Computed values

1. monoclinic Sr$_{2}$BeN$_{2}$ (space group C2/m): DFT (r2SCAN) density 3.97 g/cc, E$_{hull}$ (compound itself excluded from the hull) 100 meV per atom, cohesive energy 4.28 eV/atom
2. rhombohedral (PCl$_{3}$)(P$_{4}$O$_{9}$) (space group R3m): r2SCAN+D4 density 2.11 g/cc, E$_{hull}$ (compound itself excluded from the hull) 56 meV per atom
3. trigonal Li$_{2}$MnSe$_{2}$Cl (space group P-3m1): DFT (r2SCAN) density 3.95 g/cc, E$_{hull}$ (compound itself excluded from the hull) 14 meV per atom, cohesive energy 3.48 eV/atom, Fermi-level density of states 0.20 per eV per atom
4. As2TeSe2 (space group Cm): r2SCAN+rVV10 density 5.09 g/cc, E$_{hull}$ (compound itself excluded from the hull) 53 meV per atom, cohesive energy 2.85 eV/atom
5. Cs4HfS4 (space group P-421c): DFT-PBE density 3.81 g/cc, E$_{hull}$ (compound itself excluded from the hull) -27 meV per atom, cohesive energy 3.78 eV/atom
6. cubic V$_{2}$ReIr (space group Fm-3m): DFT (r2SCAN) density 14.41 g/cc, E$_{hull}$ (compound itself excluded from the hull) 122 meV per atom, cohesive energy 6.40 eV/atom, Fermi-level density of states 1.07 per eV per atom
7. orthorhombic CsB$_{2}$F$_{7}$ (space group Imm2): DFT-PBE density 2.31 g/cc, E$_{hull}$ (compound itself excluded from the hull) 14 meV per atom, cohesive energy 5.07 eV/atom
8. rhombohedral NaFe$_{3}$O$_{2}$N$_{2}$ (space group R-3m): DFT (r2SCAN) density 5.21 g/cc, E$_{hull}$ (compound itself excluded from the hull) 138 meV per atom, cohesive energy 4.62 eV/atom, Fermi-level density of states 0.03 per eV per atom